First-principles data

bare bixbyite Y2O3(111), reaction Y* + Al(C2H5)3(g) → [1 Al in Y's place]* + Y(C2H5)3(g) at a top Y atom (originally bonded to 5 O), 1.94 nm² cell | RPBE//r²SCAN+rVV10 (remark: not checked against measurements) | reaction energy of the conversion: 3.01 eV
adsorbate-free CoO(100), reaction Co* + TaCl5(g) → [1 Ta in Co's place, with 3 Cl adsorbed]* + CoCl2(g) at a top Co atom (originally bonded to 5 O), 1.42 nm² cell | r²SCAN+rVV10 (remark: not checked against measurements; a structure isn't fully relaxed) | reaction energy of the conversion: -2.67 eV